DFT results

Ga3PAs2 (No. 36) was studied in r2SCAN meta-GGA, where its ΔE_f equals -0.46 eV per atom. Within r²SCAN+SOC, the V_Ge^0 defect in HfGe3Si2N8 (No. 160) (28-atom simulation cell) is found to have a calculated widest band gap in the vicinity of the Fermi level of 1.756 eV and a calculated energy gap between occupied and unoccupied states of 1.756 eV. Within TASK, Mg6PtGa2 (P-62m) is found to have an electronic density of states near the Fermi level (within about 0.4 eV) of 0.315 states/eV per atom. Within r2SCAN meta-GGA, Ga2SeS4 (No. 87) (remark: doubtful) is found to have an effective mass of electrons of 0.36 m0. A sheet of Na2PtI6 (No. 148) (2 ML) was studied in rev-vdW-DF2, where its calculated band-gap energy equals 1.28 eV. Within DFT (PBEsol), LiAgMn2TiSe6 (No. 149) is found to have an electronic density of states near the Fermi level (within about 0.4 eV) of 0.576 states/eV per atom, a spin polarization near the Fermi level of 17.91 %, a maximum local spin moment of 3.584 μ_B and an enthalpy of mixing ΔH_mix from the P-31m end members Ag2Mn2TiSe6 and Li2Mn2TiSe6 of 0.220 meV/atom. Within MS-PBEl, a sheet of LaH2I (P-3m1) (1 layer) is found to have an IP of 6.15 eV. Within PBEsol+D3(BJ)-ATM, the (001) surface of NpSb (Fm-3m) (18.4 Å film) is found to have an E_vac − E_F of 4.15 eV.